First-principles data

Compound, Symmetry, System, Method, Result
tetragonal SnTe, "I4/mmm, tetragonal", -, rVV10, electronic density of states near the Fermi level (within about 0.2 eV) 0.206 states/eV per atom; ⟨vF⟩ 5.655 10⁵ m/s
monoclinic TiNiAl6, "C2/m, monoclinic", "C2/m ordering, 50% unlike pairs", DFT (r2SCAN), a 9.040 Å; unit-cell parameter b 3.917 Å; cell length c 7.245 Å; D_calc 3.764 g/cm^3; average nearest-neighbor distance 2.617 Å
KIrSe2, R-3m, -, DFT (r2SCAN), volume 22.9 A^3/atom
monoclinic RbAg2TlSe2, "C2/m, monoclinic", -, hybrid DFT (HSE06), formation enthalpy -0.55 eV atom⁻¹